PBE predicts that ZrTiSiGe [Pm] (1 + 1 superlattice) has a density of 5.864 g/cm³, a mean distance to the nearest neighbour of 2.595 Å, a lattice constant a of 5.245 Å, a lattice constant b of 3.785 Å, a lattice constant c of 6.840 Å and a β of the conventional cell of 90.05 °.
r2SCAN+D3(BJ) gives trigonal ordered Hf0.5Ti0.5SeTe0.5S0.5 [No. 156] (1/1 superlattice) a density of 6.218 g/cm³, a mean distance to the nearest neighbour of 2.596 Å, a lattice constant a of 3.666 Å, a lattice constant c of 12.48 Å, a mean distance from Te to its 3 nearest neighbours of 2.787 Å and a mean distance from S to its 3 nearest neighbours of 2.532 Å.
PBEsol gives tetragonal NaLaTiSnO6 [No. 123] (2/2 superlattice) a density of 5.688 g/cm³, a mean distance to the nearest neighbour of 2.115 Å, a lattice constant a of 3.940 Å, a lattice constant c of 15.96 Å, a mean distance from Ti to its 6 nearest neighbours of 1.959 Å and a mean distance from Sn to its 6 nearest neighbours of 2.023 Å.
r²SCAN predicts that rhombohedral Th2Sn3Bi3 [No. 166] (2/2 superlattice) has a density of 10.46 g/cm³, a mean distance to the nearest neighbour of 3.315 Å, a lattice constant a of 6.816 Å, a lattice constant c of 34.27 Å, a mean distance from Sn to its 12 nearest neighbours of 3.389 Å and a mean distance from Bi to its 12 nearest neighbours of 3.491 Å.